According to PBEsol, a neutral Ag vacancy defect (site 2 of 4) in Ag2Pt3 (P1) (30-atom cell) has an electronic density of states near the Fermi level (within about 0.4 eV) of 0.895 states/eV per atom.

At the rVV10 level, a neutral interstitial H atom in PdTe4 (P-1) (30-atom cell) shows an electronic density of states near the Fermi level (within about 0.4 eV) of 0.524 states/eV per atom.

At the HSEsol level, a neutral Fe vacancy defect in FeGe3Mn4 (P-31m) (32-atom cell) shows an electronic density of states near the Fermi level (within about 0.4 eV) of 0.313 states/eV per atom, a degree of spin polarisation around E_F of -26.04 %, a net magnetic moment of the simulation cell (spin only) of 63.6 μB and a largest local spin magnetic moment μ_spin of 3.820 μB.

According to r²SCAN, a Li-on-Fe substitution in Heusler Fe2MnSi (1 in 16) (remark: doubtful: the cells may be in different spin or electronic states, so their differences needn't come from the stated change) has an electronic density of states near the Fermi level (within about 0.4 eV) of 0.532 states/eV per atom, a degree of spin polarisation around E_F of 76.20 %, a net magnetic moment of the simulation cell (spin only) of 23 μB and a largest local spin magnetic moment μ_spin of 3.115 μB.